Computed values

Calculations on InMgRhTi (No. 99) with r²SCAN yield a mean interband ε2 from 800 to 2500 nm of 44. Calculations on RuIrCu (P4/nmm) with r²SCAN yield a mean interband ε2 from 800 to 2500 nm of 75. With r²SCAN, we obtain for NbRhB3 (Cmcm) a mean interband ε2 from 800 to 2500 nm of 37. Calculations on Ba2LaRh (No. 160) with r²SCAN yield a mean interband ε2 from 800 to 2500 nm of 25. With r2SCAN+rVV10, we obtain for Ba3Bi4Rh2 (No. 12) a mean interband ε2 from 800 to 2500 nm of 24. With r²SCAN, we obtain for Al2NbPd (No. 123) a mean interband ε2 from 800 to 2500 nm of 32. Calculations on MgPd5As2 (C2/m) with r²SCAN yield a mean interband ε2 from 800 to 2500 nm of 40. Calculations on HfTiFe (Imma) with r²SCAN yield a mean interband ε2 from 800 to 2500 nm of 45. Calculations on Ru2HfGa (P4/mmm) with r²SCAN yield a mean interband ε2 from 800 to 2500 nm of 10. With r²SCAN, we obtain for B4Rh4Th (No. 137) a mean interband ε2 from 800 to 2500 nm of 37. Calculations on Mo5Cr (Cmmm) with r²SCAN yield a mean interband ε2 from 800 to 2500 nm of 59. With r²SCAN, we obtain for AgAl2Hf2Ni3 (No. 156) a mean interband ε2 from 800 to 2500 nm of 28. With r²SCAN, we obtain for Al2La3Si2 (No. 12) a mean interband ε2 from 800 to 2500 nm of 31. With r²SCAN, we obtain for TbIrSi3 (I4mm) a mean interband ε2 from 800 to 2500 nm of 27. With r²SCAN, we obtain for InPd14Y (No. 123) a mean interband ε2 from 800 to 2500 nm of 49. Calculations on YbFe6Ge6 (P6/mmm) with r²SCAN yield a mean interband ε2 from 800 to 2500 nm of 40. With r²SCAN, we obtain for As4La2NiPt3 (No. 115) a mean interband ε2 from 800 to 2500 nm of 32. With r²SCAN, we obtain for NdIr4B4 (P42/n) a mean interband ε2 from 800 to 2500 nm of 25. With r²SCAN, we obtain for Sc2Rh2Zn (Immm) a mean interband ε2 from 800 to 2500 nm of 30. With r²SCAN, we obtain for Cu4LaSb3 (No. 123) a mean interband ε2 from 800 to 2500 nm of 25. With r²SCAN, we obtain for CMn2 (No. 58) a mean interband ε2 from 800 to 2500 nm of 18. Calculations on Mg2PdAu2 (C2/m) with r²SCAN yield a mean interband ε2 from 800 to 2500 nm of 46. With r²SCAN, we obtain for NbPd9Sn2 (No. 123) a mean interband ε2 from 800 to 2500 nm of 48. With r²SCAN, we obtain for In2Sn2Sr (No. 164) a mean interband ε2 from 800 to 2500 nm of 11. Calculations on LaSn2Zn (No. 129) with r²SCAN yield a mean interband ε2 from 800 to 2500 nm of 24. With r²SCAN, we obtain for Ba2CuZn3Sn4 (P-4m2) a mean interband ε2 from 800 to 2500 nm of 24. With r²SCAN, we obtain for Zr3Tc (Immm) a mean interband ε2 from 800 to 2500 nm of 35. Calculations on Ir3La4Ni (No. 25) with r²SCAN yield a mean interband ε2 from 800 to 2500 nm of 32. Calculations on GaRu5Sc4 (No. 123) with r²SCAN yield a mean interband ε2 from 800 to 2500 nm of 19. Calculations on Au3Pd3Zr2 (No. 155) with r²SCAN yield a mean interband ε2 from 800 to 2500 nm of 6.0. With r²SCAN, we obtain for Ba2PdAl3 (P63/mmc) a mean interband ε2 from 800 to 2500 nm of 24. With r²SCAN, we obtain for Ir5Ru (No. 123) a mean interband ε2 from 800 to 2500 nm of 50.